DFT results

## Au2Se4SnSr (space group #23)
r2SCAN+rVV10 results
bulk modulus: 31 GPa